DFT results

- glassy InGaZnO4, Ga atom (bonded to 4 O at 1.79 to 1.88 Å), defect-free, melt-quenched sample 5: LAK on r²SCAN geometries (remark: such values missed their lab check; a learned potential made the glass) ⁷¹Ga quadrupolar coupling constant C_Q 19.1 MHz